* Ba<sub>2</sub>SeS (space group P4/mmm, no. 123), +3.6% biaxial strain parallel to (001): MACE-MPA-0+D3(BJ) (machine-learned potential) lowest optical phonon at the zone centre (negative if imaginary) 53.10 cm⁻¹
* α-SnO (space group P4/nmm), +2.4% uniaxial strain along [001]: PBE+D3(BJ) lowest optical phonon at the zone centre (negative if imaginary) 109.8 cm⁻¹
* ω-Nb (space group P6/mmm, no. 191): PBE lowest optical phonon at the zone centre (negative if imaginary) -169.7 cm⁻¹
* Sc2O3 (space group P6/mmm): PBEsol lowest optical phonon at the zone centre (negative if imaginary) 143.8 cm⁻¹, mean electronic relative permittivity 4.117, long-wavelength refractive index (mean over directions) 2.029; vs experimental value: Sc2O3 (Ia-3): electronic permittivity = 3.96 (square of refractive index), refractive index = 1.994 (at 589 nm)
* Nb<sub>2</sub>BiPS<sub>4</sub> (space group P-3m1, no. 164): PET-OMAD-S (machine-learned potential) lowest optical phonon at the zone centre (negative if imaginary) 27.04 cm⁻¹
* Pb2Si (space group Imm2): PET-OMAD-S (machine-learned potential) lowest optical phonon at the zone centre (negative if imaginary) 12.06 cm⁻¹
* Ag<sub>2</sub>CdGe (space group Fm-3m, no. 225): PBE lowest optical phonon at the zone centre (negative if imaginary) 72.56 cm⁻¹
* In<sub>2</sub>Ga<sub>2</sub>As<sub>3</sub>Bi (space group P3m1, no. 156): PET-OMat-S (machine-learned potential) lowest optical phonon at the zone centre (negative if imaginary) 20.99 cm⁻¹
* hexagonal close-packed Re: r²SCAN lowest optical phonon at the zone centre (negative if imaginary) 23.11 cm⁻¹
* Sb<sub>5</sub>Sn (space group R32, no. 155): LDA lowest optical phonon at the zone centre (negative if imaginary) -31.30 cm⁻¹
* BiLiCl<sub>6</sub> (space group R-3, no. 148), +2% strain along the [0001] axis, no transverse cell relaxation: PET-OMat-S (machine-learned potential) lowest optical phonon at the zone centre (negative if imaginary) -52.64 cm⁻¹
* GeSi<sub>7</sub> (space group Pmm2, no. 25), [100]–[010] shear strain: +4.5%: PBEsol lowest optical phonon at the zone centre (negative if imaginary) 102.4 cm⁻¹
* Pb2ZrNbO6 (space group P4/mmm): SevenNet-0 (machine-learned potential) lowest optical phonon at the zone centre (negative if imaginary) -112.8 cm⁻¹
* AgW (space group Cmmm, no. 65): PBE lowest optical phonon at the zone centre (negative if imaginary) -55.70 cm⁻¹
* W<sub>3</sub>Ta<sub>2</sub> (space group C2/m, no. 12): PBE lowest optical phonon at the zone centre (negative if imaginary) 125.5 cm⁻¹
* AlCl3, sheet, +3% biaxial strain in its plane: PET-OMat-S (machine-learned potential) lowest optical phonon at the zone centre (negative if imaginary) 97.77 cm⁻¹